formula  space group  system  method  remark  result
CsScS2  R-3m  -  DFT (PBEsol)  -  hole effective mass (harmonic mean over directions) 0.486 m_0; shear modulus (VRH average) 31.37 GPa; polycrystalline Young's modulus (Hill) 78.06 GPa; elastic tensor component C11 90.96 GPa; elastic tensor component C12 26.27 GPa
Al3InP3As  Pmm2  at 1.5 GPa  DFT (PBEsol)  without LO-TO splitting  highest-frequency Γ mode without LO–TO splitting 446 1/cm